Computed values

We ran MS-PBEl on ScZrP in P4/nmm (on the lattice of ScTiP) and found that its DOS near EF (about ±0.2 eV) is 0.752 states/eV per atom.
We ran HSE06+BSE on orthorhombic Al2B3N5 in Imm2 and found that its BSE refractive index at 589 nm is 2.189.